{"compound": "amorphous multicomponent oxide with In, Ga and Zn cations in a mole ratio of 1:2:1", "system": "O atom (bonded to 3 Ga; to 3 Ga and 1 Zn without the defect; 3.59 Å from the defect) at an O vacancy holding two H (charge +2; as one H on metal and a hydroxyl; the missing O was bonded to 2 In, 1 Ga and 1 Zn; nearest metals Zn at 2.0 Å, Ga at 2.1 Å, In at 2.5 Å, In at 2.9 Å and Ga at 3.2 Å)", "method": "HSE06 on r2SCAN geometries", "remark": "such values missed their lab check; a learned potential made the glass", "¹⁷O NMR quadrupolar coupling parameter C_Q [MHz]": 3.90}
{"compound": "F on O's site in a stack of amorphous SiO2 between W(110) electrodes with 1.8 more O per nm²", "system": "9.6 Å from the electrode's outer plane at interface 1, in the amorphous SiO2, at a site bonded to 2 Si, 8.8×10¹³ per cm²", "method": "r2SCAN meta-GGA", "remark": "one site in one model; the defect moves or rebonds away from this site", "formal charge state of the defect at the electrode's EF [e]": 0.00, "ΔN_Bader of the electrode due to the defect (positive for electrons gained)": 0.00, "qB(F), the net Bader charge [e]": -0.88, "distance from the F atom to its nearest bonded neighbour, Si [angstrom]": 1.59}
{"compound": "elementary step HCO* + * → CO* + H* on Ru(0001)", "method": "optB88-vdW//rev-vdW-DF2", "remark": "not checked against measurements", "reaction energy E_rxn, non-interacting separate adsorbates [eV]": -1.04}
{"compound": "α-PbO2-type TiO2 with 4 Ta for Ti and 1 Ti vacancy in 12 formula units", "system": "minimum-energy configuration among those examined, symmetry P1, at zero applied stress", "method": "r2SCAN+rVV10", "remark": "not checked against measurements; the α-PbO2-type cell's phonons weren't tested", "smallest unit-cell parameter [angstrom]": 4.608, "median cell edge length [angstrom]": 4.958, "largest unit cell length [angstrom]": 5.584, "formula-unit volume [Å^3]": 31.90, "Δr_max from ideal atomic positions [angstrom]": 0.25}
{"compound": "amorphous Al2O3 with 7.2 OH per nm²", "system": "MoO2Cl2 adsorbed on a full inhibitor layer of methanethiol (bound by MeSH + OH* → CH3S* + H2O; 4.5 per nm²), 1.11 nm² cell", "method": "transition-state theory on HSE06-D3(BJ)//r2SCAN+rVV10", "remark": "not checked against measurements; one patch of a glass that a learned potential made; the slab has a lower form; with estimated vibrations", "Arrhenius E_des for intact molecular desorption at 400 °C [eV]": 1.25, "lg(k_des/s⁻¹), molecular desorption, T = 250 °C": 5.2, "lg(k_des/s⁻¹), molecular desorption, T = 400 °C": 7.9, "lg(k_des/s⁻¹), molecular desorption, T = 550 °C": 9.6}
{"compound": "4H-SiC", "space_group": "P63mc", "system": "Hf migration by the interstitial mechanism, path: the lowest for long-range travel within one plane, charge +4", "method": "HSE06 hybrid DFT", "remark": "not checked against measurements", "migration energy [eV]": 2.42}
{"compound": "bare Mo(110)", "system": "C atom (bonded to H and 2 C, and to Mo of the surface; C-C 1.45 Å, C-surface Mo 2.20 Å; one of 3 alike) of intact adsorbed aniline, coverage 0.89 per nm²", "method": "RPBE ΔSCF on r2SCAN+rVV10 geometries", "remark": "its lab check passed, but had no case like this", "C 1s XPS peak position on a Fermi-referenced binding-energy scale calibrated with one measured line [eV]": 284.29}
{"compound": "the reaction CH2CCH* → CH2C* + CH* on Si/Ti-terminated C54-TiSi2(131) (axes a < b < c)", "method": "r2SCAN+rVV10//rev-vdW-DF2", "remark": "not checked against measurements", "reaction energy E_rxn, non-interacting separate adsorbates [eV]": -0.07}
{"compound": "gas-phase reaction AlCpMe2 → AlMe2 + Cp", "method": "ωB97M-V//PBE0-D3(BJ)", "remark": "not checked against measurements", "bond strength as the dissociation enthalpy at T = 298 K [kJ mol⁻¹]": 347.0, "G(products) − G(reactants) at 298 K and 1 bar [kJ mol⁻¹]": 292, "G(products) − G(reactants) at 500 K and 1 bar [kJ mol⁻¹]": 254, "G(products) − G(reactants) at 700 K and 1 bar [kJ mol⁻¹]": 216}
{"compound": "gas-phase DEA reaction e⁻ + BaH → Ba + H⁻", "method": "ωB97M-V//ωB97X-D3(BJ)", "remark": "not checked against measurements", "thermodynamic energy threshold E_thr at 0 K [eV]": 1.22}
{"compound": "elementary step BH2N(CH3)2* + * → BHN(CH3)2* + H* on W(110)", "method": "r2SCAN+rVV10//rev-vdW-DF2", "remark": "not checked against measurements", "reaction energy E_rxn, non-interacting separate adsorbates [eV]": -0.11}
{"compound": "m-hafnium(IV) oxide", "system": "H interstitial next to Sn replacing Hf, charge +1, C1 symmetry, local vibrational mode: the 2nd highest of 2, a bend or wag of H across its bond to O", "method": "RPBE at r2SCAN's lattice", "harmonic wavenumber [cm^-1]": 943}
{"compound": "scandium-doped wurtzite GaN (41.7% of cation sites)", "system": "(0001) thin film under -2% biaxial strain, one quasirandom Ga28Sc20N48 supercell", "method": "DFT-LDA", "remark": "not checked against measurements", "open-circuit LA velocity along c, vL^D [km s⁻¹]": 7.26}
{"compound": "SiHI2* → SiI2* + H* on the Si-terminated tetragonal MoSi2(112) surface", "method": "harmonic transition-state theory on r2SCAN+rVV10//rev-vdW-DF2", "remark": "the same calculation in rev-vdW-DF2 missed its lab check on barriers; a pose with a barely broken bond is lower", "base-10 logarithm of the per-site reverse rate constant in s⁻¹ at 300 °C and unit coverages": 4.0}
{"compound": "Al(CH3CH(CH2)CH3)F2 adsorbed on Al-terminated Al3Ti(110)", "method": "r2SCAN+rVV10//rev-vdW-DF2", "remark": "the same calculation in rev-vdW-DF2 missed its lab check", "chemisorption or physisorption energy (negative if bound) [eV]": -2.22, "energy of formation from Al(s), CH4(g), HF(g) and H2(g) [eV]": -2.06}
{"compound": "am-Ga2O3", "system": "Ga atom (bonded to 6 O; 2.50 Å from the defect) at interstitial H (charge +1; as a hydroxyl; nearest metals Ga at 2.4 Å, Ga at 2.5 Å, Ga at 2.6 Å, Ga at 2.6 Å and Ga at 2.7 Å)", "method": "r2SCAN meta-GGA", "remark": "not checked against measurements; a learned potential made the glass; without the cell's charged background, about 0.2 eV higher per unit of positive charge; with the core hole its sign may differ", "initial-state Ga 1s core-level binding energy shift relative to the Ga average in the defect-free film [eV]": -0.32, "initial-state ΔBE(Ga 1s) vs. the same atom without the defect [eV]": 0.19}